DFT results

AM05 gives Lu(Y) (17-fold site) in Y3Ag3Ga8 (#12) (1/6 substitution) a DOS within ~0.4 eV of E_F of 0.285 states/eV per atom.
TM gives Ga(Si) (site 1 of 2) in LaYRh4Si4 (#65) (1/12 substitution) a DOS within ~0.4 eV of E_F of 0.469 states/eV per atom.
DFT (PBEsol) gives Rh3In (I4/mmm) a DOS within ~0.4 eV of E_F of 1.034 states/eV per atom.
WC gives L10 TaIr a DOS within ~0.4 eV of E_F of 0.750 states/eV per atom.
r2SCAN meta-GGA predicts that Ni3Ag6In2 (#12) has a DOS within ~0.4 eV of E_F of 0.490 states/eV per atom.
r2SCAN meta-GGA gives WGe2 (Pnma) a DOS within ~0.4 eV of E_F of 0.123 states/eV per atom.
SCAN predicts that Ti6N5 (#12) has a DOS within ~0.4 eV of E_F of 0.401 states/eV per atom.
HSE06 hybrid DFT gives neutral V(Mn) in BaLa2Mn2O7 (#139) (simulation box of 24 atoms) a DOS within ~0.4 eV of E_F of 0.200 states/eV per atom, a spin polarization ratio near the Fermi energy of 36.79 %, a total magnetic moment per cell of 9 Bohr magnetons and a largest atomic spin magnetic moment of 2.723 Bohr magnetons.
r2SCAN+SOC predicts that Ba2Mg4Sn3Bi (#115) has a DOS within ~0.4 eV of E_F of 0.175 states/eV per atom.
optB88-vdW gives Mn2Fe5Ni7 (#123) a DOS within ~0.4 eV of E_F of 1.015 states/eV per atom, a spin polarization ratio near the Fermi energy of 3.79 % and a largest atomic spin magnetic moment of 2.489 Bohr magnetons.
MS-PBEl predicts that In2GaBSb4 (#25) has a DOS within ~0.4 eV of E_F of 0.075 states/eV per atom.
WC gives Mg(Bi) (12-fold site) in In5Sn2Bi5 (#12) (1/15 substitution) a DOS within ~0.4 eV of E_F of 0.497 states/eV per atom.
MS1 gives Sb(Bi) (8-fold site) in CuHf2Bi3 (#115) (1/12 substitution) a DOS within ~0.4 eV of E_F of 0.568 states/eV per atom.
DFT (PBEsol) gives neutral O(i) in CaMg4Rh (#51) (simulation box of 48 atoms) a DOS within ~0.4 eV of E_F of 0.512 states/eV per atom.
DFT (PBEsol) gives Al substituting for Fe in GdFe2 (Fd-3m) (1 in 16) a DOS within ~0.4 eV of E_F of 1.144 states/eV per atom, a spin polarization ratio near the Fermi energy of -32.59 % and a largest atomic spin magnetic moment of 6.762 Bohr magnetons.
DFT (PBEsol) gives VPt3 (#221) a DOS within ~0.4 eV of E_F of 1.023 states/eV per atom, a spin polarization ratio near the Fermi energy of 65.28 %, a largest atomic spin magnetic moment of 1.375 Bohr magnetons, a magnetocrystalline anisotropy K per atom (K > 0 for an easy axis) of 0.000 meV per atom, a magnetocrystalline anisotropy constant K (K > 0 for an easy axis) of 0.000 MJ/m³ and a μ_orb of the most magnetic element of 0.020 Bohr magnetons. Measurements on VPt3 (phase not stated) find an ordered moment of 1 μB (for V, 1.7 K, atomically ordered).